{"formula": "orthorhombic Sc3Ru2Pt", "sg": "Cmmm", "xc": "r2SCAN meta-GGA", "enthalpy of formation [eV/atom]": -0.92}
{"formula": "MoAlB4", "sg": "P6/mmm", "xc": "HSE06 hybrid DFT", "remark": "doubtful: it includes the strain energy of another functional's geometry", "enthalpy of formation [eV/atom]": -0.18}
{"formula": "Cd4PbSTe4", "sg": "R3m", "xc": "DFT (PBEsol)", "enthalpy of formation [eV/atom]": -0.33}
{"formula": "tetragonal Pb7SnS8", "sg": "P4/mmm", "xc": "DFT (PBEsol)", "enthalpy of formation [eV/atom]": -0.54}
{"formula": "tetragonal Ca2PtNiGe2", "sg": "P-4m2", "xc": "r2SCAN meta-GGA", "enthalpy of formation [eV/atom]": -0.67}
{"formula": "tetragonal BeInAlS4", "sg": "I-4", "xc": "DFT (PBEsol)", "enthalpy of formation [eV/atom]": -0.91}
{"formula": "MgAgInSi", "sg": "Cm", "xc": "PBEsol+D3", "remark": "doubtful: it includes the strain energy of another functional's geometry", "enthalpy of formation [eV/atom]": -0.01}
{"formula": "tetragonal MgAl2Se4", "sg": "I-42m", "xc": "r2SCAN+D4", "enthalpy of formation [eV/atom]": -1.15}
{"formula": "hexagonal Mg2RuSn", "sg": "P6_3/mmc", "xc": "HSE06 hybrid DFT", "remark": "doubtful: it includes the strain energy of another functional's geometry", "enthalpy of formation [eV/atom]": -0.22}
{"formula": "hexagonal Ti3Ru3BP2", "sg": "P-62m", "xc": "TM", "remark": "doubtful: it includes the strain energy of another functional's geometry", "enthalpy of formation [eV/atom]": -1.00}
{"formula": "PtZnIn", "sg": "F-43m", "xc": "DFT (PBEsol)", "enthalpy of formation [eV/atom]": -0.37}
{"formula": "trigonal Pt3Au2", "sg": "P-3m1", "xc": "MS0", "enthalpy of formation [eV/atom]": 0.07}
{"formula": "Sr3SiO", "sg": "Imma", "xc": "r2SCAN+D3(BJ)", "enthalpy of formation [eV/atom]": -1.54}
{"formula": "trigonal Pb5SnSe3Te3", "sg": "P3m1", "xc": "revTPSS", "remark": "doubtful: it includes the strain energy of another functional's geometry", "enthalpy of formation [eV/atom]": -0.45}
{"formula": "trigonal CdZn3S3Te", "sg": "P3m1", "xc": "r2SCAN meta-GGA", "enthalpy of formation [eV/atom]": -0.75}
{"formula": "cubic KSrHgBi", "sg": "F-43m", "xc": "WC", "enthalpy of formation [eV/atom]": -0.60}
{"formula": "Gd2Co2Si3Ge3", "sg": "C2", "xc": "r2SCAN meta-GGA", "enthalpy of formation [eV/atom]": -0.53}
{"formula": "orthorhombic TiNbWAl9", "sg": "Fmm2", "xc": "SG4", "remark": "doubtful: it includes the strain energy of another functional's geometry", "enthalpy of formation [eV/atom]": -0.34}
{"formula": "orthorhombic AgRuGa", "sg": "Pmmm", "xc": "r2SCAN meta-GGA", "enthalpy of formation [eV/atom]": 0.12}
{"formula": "trigonal CaYNi2As2", "sg": "P-3m1", "xc": "DFT (PBEsol)", "enthalpy of formation [eV/atom]": -0.98}
{"formula": "hexagonal Na2AgInSe2", "sg": "P-6m2", "xc": "PET-OMat-S (machine-learned potential)", "enthalpy of formation [eV/atom]": -0.48}
{"formula": "Ti6Sn2O", "sg": "P-3m1", "xc": "DFT-LDA", "remark": "doubtful: it includes the strain energy of another functional's geometry", "enthalpy of formation [eV/atom]": -1.02}
{"formula": "orthorhombic Sr2PdPtGe6", "sg": "Amm2", "xc": "PET-OMAD-S (machine-learned potential)", "enthalpy of formation [eV/atom]": -0.65}
{"formula": "orthorhombic TiGeSi", "sg": "Imm2", "xc": "BEEF-vdW", "enthalpy of formation [eV/atom]": -0.26}
{"formula": "rhombohedral Mg3Cd2Se5", "sg": "R-3m", "xc": "HSE06 hybrid DFT", "enthalpy of formation [eV/atom]": -1.07}
{"formula": "Na2HgBrCl3", "sg": "Amm2", "xc": "PET-OMAD-S+D3(BJ) (machine-learned potential)", "enthalpy of formation [eV/atom]": -1.39}
{"formula": "orthorhombic TiPt5", "sg": "Cmmm", "xc": "DFT (PBEsol)", "enthalpy of formation [eV/atom]": -0.63}
{"formula": "orthorhombic NiPd5In2Sn4", "sg": "Immm", "xc": "r2SCAN meta-GGA", "enthalpy of formation [eV/atom]": -0.45}
{"formula": "Mg2AuAlTe4", "sg": "I-42m", "xc": "r2SCAN meta-GGA", "enthalpy of formation [eV/atom]": -0.69}
{"formula": "orthorhombic Rb2Na2HfS4", "sg": "C222", "xc": "AM05", "remark": "doubtful: it includes the strain energy of another functional's geometry", "enthalpy of formation [eV/atom]": -1.25}
{"formula": "rhombohedral Ge3S5Se", "sg": "R3", "xc": "rVV10", "enthalpy of formation [eV/atom]": -0.25}
{"formula": "rhombohedral Cu2NiO2", "sg": "R-3m", "xc": "r2SCAN meta-GGA", "remark": "doubtful", "enthalpy of formation [eV/atom]": -0.63}